Calculated properties

Q: What does r2SCAN give for Pb4 S1 Se1 Te2 (P4/mmm, No. 123)?
A: The formation energy from the elements is -0.54 eV per atom.

Task: estimate the PBE result for tetragonal Ga<sub>4</sub>PAs<sub>3</sub> (I-42m, No. 121) (-4.5% biaxial strain parallel to (001)).
Answer: length of lattice vector a 5.430 Å, unit-cell parameter c 11.79 Å, ρ 5.108 g/cc, mean NN distance 2.391 Å, smallest first-neighbour distance of phosphorus 2.361 Å and maximum distance from P to its first-shell neighbors 2.361 Å

When MgS (B1, Fm-3m) is measured, the refractive index is 2.271 (at 589 nm). When MgS (rock-salt, Fm-3m) is measured, the electronic permittivity is 5.11.
Q: What does PBEsol give for NiAs-type magnesium sulfide?
A: The lowest zone-center optical phonon frequency (negative if imaginary) is 173.6 cm⁻¹, the mean electronic dielectric constant ε<sub>∞</sub> is 5.576, the isotropically averaged refractive index n(λ → ∞) is 2.361 and the birefringence Δn (n<sub>e</sub> − n<sub>o</sub>) is 0.009.

Q: What does PBE give for hexagonal LaCo<sub>5</sub>Ga (P6<sub>3</sub>/mmc, No. 194)?
A: The formation energy from the elements is -0.09 eV per atom.